r2SCAN on HSE06 geometries run on quartz (SiO2) (P3221, trigonal), complex of an Al atom occupying a Si lattice site and a C atom occupying a Si lattice site, charge 0, spin 1/2, about C1 symmetry, nucleus: Si with 4 O at 1.60 to 1.66 Å, 1.66 Å from the atom with the most spin (remark: the isotropic part lacks core polarization) finished: A_iso(²⁹Si) = 40.0 MHz, A_dip(²⁹Si) (A∥ = A_iso + 2A_dip) = -0.61 MHz
r2SCAN on HSE06 geometries run on Si-I, complex of a substitutional B dopant and a substitutional Ga dopant, charge -1, spin 1/2, about C3v symmetry, nucleus: Si with 4 Si at 2.36 to 2.37 Å, 5.77 Å from the atom with the most spin, mean of 3 alike (remark: probably depends on the cell's size; the isotropic part lacks core polarization) finished: A_iso(²⁹Si) = -3.36 MHz, A_dip(²⁹Si) (A∥ = A_iso + 2A_dip) = -1.35 MHz
HSE06 hybrid DFT run on 4H-SiC (P63mc, hexagonal), complex of C on the Si site and a vacancy on the Si sublattice, 4H polytype, charge -2, spin 1, on the hexagonal site of Si and the quasi-cubic site of Si, about C1 symmetry, nucleus: Si with 4 C at 1.87 to 1.91 Å, 1.89 Å from the atom with the most spin, mean of 2 alike (remark: the isotropic part lacks core polarization) finished: A_iso(²⁹Si) = 18.4 MHz, A_dip(²⁹Si) (A∥ = A_iso + 2A_dip) = 0.50 MHz
DD-PBE0 on HSE06 geometries run on Si2N2O (Cmc21), Al on Si's site next to a vacancy of O, charge 0, spin 1/2, about C1 symmetry, nucleus: Si with 3 N at 1.71 Å, with the most spin (remark: this charge is never the stable one; the isotropic part lacks core polarization) finished: A_iso(²⁹Si) = -359 MHz, A_dip(²⁹Si) (A∥ = A_iso + 2A_dip) = -38.0 MHz
r2SCAN on HSE06 geometries run on beta-Si3N4 (P63/m), interstitial C, charge 0, spin 1, about Cs symmetry, nucleus: Si with 3 N at 1.72 to 1.73 Å and 1 C at 1.86 Å, 2.55 Å from the atom with the most spin, mean of 2 alike (remark: the isotropic part lacks core polarization) finished: A_iso(²⁹Si) = -83.3 MHz, A_dip(²⁹Si) (A∥ = A_iso + 2A_dip) = -4.94 MHz